Computed values

| Formula | System | Functional | r(Si–H_leaving) [Å] | new Si–F bond length [Å] | Angle between the newly bound group and the leaving group at the reaction center [degrees] |
|---|---|---|---|---|---|
| intermediate in the aqueous cleavage of the Si-H bond of Si(SiH3)3-H (a cluster model of silicon) by HF | 4 further explicit waters, etchant at 1 mol/L, associative path; at this point: adduct | B3LYP-D4/C-PCM | 1.492 | 1.927 | 86 |